Simulation summary

According to ωB97X-D3(BJ), the gas-phase ligand exchange SiH3N(CH3)2 + Al(N(CH3)2)3 → SiH2(N(CH3)2)2 + AlH(N(CH3)2)2 has a Si-H distance (reacting bond in the first reactant) of 1.49 Å, a Si-H Mayer bond order (reacting bond in the first reactant) of 0.95, a Hirshfeld charge on the Si in the first reactant of 0.34 e, a Al-N distance (reacting bond in the second reactant) of 1.78 Å, a Al-N Mayer bond order (reacting bond in the second reactant) of 1.11 and a Hirshfeld charge on the Al in the second reactant of 0.58 e. At the ωB97X-D3(BJ) level, gaseous SiHClBr2 (name: dibromochlorosilane) shows a Si-H distance of 1.466 Å, a Si-Cl distance of 2.029 Å, a Si-Br distance (center to ligand) of 2.188 Å, a Br-Si-Br angle of 110 degrees, a smallest Br-Si-Cl angle of 109 degrees and a largest Br-Si-Cl angle of 110 degrees. At the ωB97X-D3(BJ) level, gaseous SiH2(nPr)⁻ (singlet, anion of: dihydrido(propyl)silicon) shows a Si-H distance (center to ligand) of 1.546 Å, a Si-C distance (center to ligand) of 1.956 Å, a C-Si-H angle of 97 degrees and a H-Si-H angle of 95 degrees.